DFT results

Bi<sub>2</sub>OSeCl<sub>2</sub> in P-4m2, on the lattice of Bi2OSCl2; GGA-PBEsol; lowest ω<sub>opt</sub>(Γ) (< 0 if imaginary): -83.35 cm-1
LaMnCu in Imma; MACE-MPA-0 (machine-learned potential) (remark: not the ground state); lowest ω<sub>opt</sub>(Γ) (< 0 if imaginary): 42.56 cm-1
antimony tritelluride (Sb<sub>2</sub>Te<sub>3</sub>) in R-3m, +3% uniaxial strain along [11-20]; PBE+D3(BJ); lowest ω<sub>opt</sub>(Γ) (< 0 if imaginary): 51.98 cm-1
AsGaAl<sub>2</sub>N<sub>4</sub> in Pm; MACE-MPA-0 (machine-learned potential); lowest ω<sub>opt</sub>(Γ) (< 0 if imaginary): 42.91 cm-1
Li4AsH in I41/a, -0.75% uniaxial strain along [001]; GGA-PBEsol; lowest ω<sub>opt</sub>(Γ) (< 0 if imaginary): 74.28 cm-1; relative permittivity ε<sub>r</sub> (electronic contribution, averaged over directions): 7.433; static refractive index n(0) averaged over directions: 2.726
GeSi3 in R3m, at 3 GPa; GFN1-xTB (tight binding); lowest ω<sub>opt</sub>(Γ) (< 0 if imaginary): 72.81 cm-1
wurtzite mercury(II) telluride in P6<sub>3</sub>mc, +1.5% biaxial strain in the (11-20) plane, other dimensions held; GGA-PBEsol; lowest ω<sub>opt</sub>(Γ) (< 0 if imaginary): 19.81 cm-1
GeBiGaSe4 in I-4m2; PET-OMAD-S (machine-learned potential); lowest ω<sub>opt</sub>(Γ) (< 0 if imaginary): -100.2 cm-1
ordered K<sub>0.5</sub>Na<sub>0.5</sub>HS in Pm; GGA-PBE; lowest ω<sub>opt</sub>(Γ) (< 0 if imaginary): 46.44 cm-1; relative permittivity ε<sub>r</sub> (electronic contribution, averaged over directions): 2.953; static refractive index n(0) averaged over directions: 1.718
cubic perovskite PbMoO<sub>3</sub> in Pm-3m, at 2 GPa; GGA-PBE; lowest ω<sub>opt</sub>(Γ) (< 0 if imaginary): 73.05 cm-1
BiSbS<sub>3</sub>, nanosheet, +1.6% biaxial strain in its plane; DFT-LDA; lowest ω<sub>opt</sub>(Γ) (< 0 if imaginary): 51.10 cm-1
Ta2NbN3 in R32; r²SCAN; lowest ω<sub>opt</sub>(Γ) (< 0 if imaginary): 219.9 cm-1
ordered AlSe<sub>0.5</sub>S<sub>0.5</sub>, nanosheet, +2% biaxial strain in its plane; GGA-PBE; lowest ω<sub>opt</sub>(Γ) (< 0 if imaginary): 74.01 cm-1
CoNiCu<sub>2</sub> in P3m1; EAM (force field); lowest ω<sub>opt</sub>(Γ) (< 0 if imaginary): 77.84 cm-1
LaIrSi<sub>3</sub> in I4mm; MACE-MPA-0 (machine-learned potential); lowest ω<sub>opt</sub>(Γ) (< 0 if imaginary): 104.0 cm-1
gallium(III) antimonide (GaSb) in P4/mmm, on the lattice of AlSb; GGA-PBE; lowest ω<sub>opt</sub>(Γ) (< 0 if imaginary): 79.38 cm-1